First-principles data

Compound	System	Method	Remark	Minimum removal energy over the sites sampled, any ligands coming from the surface [eV]
bare Al(110) following bromine adsorption, 4.4 × 10¹⁴ cm⁻² Br added	removal of one surface atom as AlBr3(g), 0.90 nm² cell	RPBE//r2SCAN+rVV10	not checked against measurements; an upper bound	0.77